DFT results

## C22H32Te4 (P-1)
rVV10 results
G_VRH: 5.16 GPa
isotropic Young's modulus in the Voigt–Reuss–Hill (VRH) scheme: 13.71 GPa
Poisson's ratio (Voigt–Reuss–Hill average): 0.328

## SnCoTiLi (F-43m), with the lattice vectors of LiTiRhSn
r2SCAN results
G_VRH: 51.78 GPa
isotropic Young's modulus in the Voigt–Reuss–Hill (VRH) scheme: 117.5 GPa
c11: 117.1 GPa
c12: 21.71 GPa
c44: 54.71 GPa

## Al5Ga3N7As (R3m)
MACE-MPA-0 (machine-learned potential) results
G_VRH: 74.72 GPa
isotropic Young's modulus in the Voigt–Reuss–Hill (VRH) scheme: 192.9 GPa
c11: 266.6 GPa
c12: 91.27 GPa
c13: 93.48 GPa
c33: 296.8 GPa

## Bi2InSe4 (R-3m)
GFN1-xTB (tight binding) results
G_VRH: 14.96 GPa
isotropic Young's modulus in the Voigt–Reuss–Hill (VRH) scheme: 40.87 GPa
c11: 81.93 GPa
c12: 39.08 GPa
c13: 40.73 GPa
c33: 58.08 GPa

## VTaHfN3 (P3m1)
PET-OMAD-S (machine-learned potential) results
G_VRH: 115.5 GPa
isotropic Young's modulus in the Voigt–Reuss–Hill (VRH) scheme: 302.7 GPa
c11: 391.8 GPa
c12: 187.2 GPa
c13: 211.3 GPa
c33: 389.3 GPa

## rocksalt GaTe
PET-MAD-S 1.6 (machine-learned potential) results
G_VRH: 29.07 GPa
isotropic Young's modulus in the Voigt–Reuss–Hill (VRH) scheme: 74.24 GPa
c11: 99.96 GPa
c12: 33.11 GPa
c44: 26.49 GPa
Poisson's ratio (Voigt–Reuss–Hill average): 0.277

## Ag5Ni3 (Amm2)
PET-OMat-S (machine-learned potential) results
G_VRH: 34.31 GPa
isotropic Young's modulus in the Voigt–Reuss–Hill (VRH) scheme: 93.35 GPa
Poisson's ratio (Voigt–Reuss–Hill average): 0.360
isotropic aggregate VP: 3.996 km s⁻¹
S-wave velocity of the polycrystalline material: 1.866 km s⁻¹
elastic Debye temperature θD: 253.2 K

## Hf2PbBaO6 (Pmm2)
MACE-MPA-0 (machine-learned potential) results
G_VRH: 79.14 GPa
isotropic Young's modulus in the Voigt–Reuss–Hill (VRH) scheme: 202.5 GPa
Poisson's ratio (Voigt–Reuss–Hill average): 0.279
isotropic aggregate VP: 5.366 km s⁻¹
S-wave velocity of the polycrystalline material: 2.970 km s⁻¹
elastic Debye temperature θD: 401.6 K

## HgCaGe (Pnma)
PET-MAD-S 1.6 (machine-learned potential) results
G_VRH: 26.76 GPa
isotropic Young's modulus in the Voigt–Reuss–Hill (VRH) scheme: 68.68 GPa
energy difference ΔE with respect to the P63/mmc phase: -5.66 meV/atom
Poisson's ratio (Voigt–Reuss–Hill average): 0.283
isotropic aggregate VP: 3.448 km s⁻¹
S-wave velocity of the polycrystalline material: 1.896 km s⁻¹

## Sr2LuAsO6 (C2/m)
r2SCAN results
G_VRH: 52.01 GPa
isotropic Young's modulus in the Voigt–Reuss–Hill (VRH) scheme: 141.3 GPa
Poisson's ratio (Voigt–Reuss–Hill average): 0.359
isotropic aggregate VP: 5.879 km s⁻¹
S-wave velocity of the polycrystalline material: 2.761 km s⁻¹

## Ag2BiSbSe4 (Cmme)
PET-MAD-S 1.6 (machine-learned potential) results
G_VRH: 20.05 GPa
isotropic Young's modulus in the Voigt–Reuss–Hill (VRH) scheme: 54.11 GPa
Poisson's ratio (Voigt–Reuss–Hill average): 0.350
isotropic aggregate VP: 3.449 km s⁻¹
S-wave velocity of the polycrystalline material: 1.659 km s⁻¹
elastic Debye temperature θD: 191.0 K

## IrSi (P6_3/mmc)
PET-MAD-S 1.6 (machine-learned potential) results
G_VRH: 86.71 GPa
isotropic Young's modulus in the Voigt–Reuss–Hill (VRH) scheme: 229.5 GPa
c11: 285.2 GPa
c12: 234.3 GPa
c13: 90.30 GPa
c33: 561.5 GPa

## Al4Fe5V (P4/mmm)
PBEsol results
G_VRH: 122.0 GPa
isotropic Young's modulus in the Voigt–Reuss–Hill (VRH) scheme: 305.6 GPa
c11: 342.1 GPa
c12: 144.3 GPa
c13: 139.1 GPa
c33: 319.9 GPa

## Al2ZnSiN4 (I-42m)
optPBE-vdW results
G_VRH: 120.8 GPa
isotropic Young's modulus in the Voigt–Reuss–Hill (VRH) scheme: 299.9 GPa
c11: 293.0 GPa
c12: 138.2 GPa
c13: 149.2 GPa

## Co5IrSc6 (Cmmm)
SevenNet-0 (machine-learned potential) results
G_VRH: 39.30 GPa
isotropic Young's modulus in the Voigt–Reuss–Hill (VRH) scheme: 108.4 GPa
Poisson's ratio (Voigt–Reuss–Hill average): 0.379
isotropic aggregate VP: 5.469 km s⁻¹
S-wave velocity of the polycrystalline material: 2.418 km s⁻¹
elastic Debye temperature θD: 325.4 K

## Cr8N (P4_2/mnm)
PET-OMat-S (machine-learned potential) results
G_VRH: 106.7 GPa
isotropic Young's modulus in the Voigt–Reuss–Hill (VRH) scheme: 273.2 GPa
c11: 348.0 GPa
c12: 164.0 GPa
c13: 118.0 GPa
c33: 371.2 GPa